cubic Fe₃Co₄Al (space group Im3̄m) was studied in DFT (r2SCAN), where its volumetric mass density equals 7.81 g/cm3, its formation energy with respect to competing phases equals 14 meV atom⁻¹, its cohesive energy of the solid equals 4.86 eV per atom and its DOS at the Fermi level equals 0.20 per eV per atom.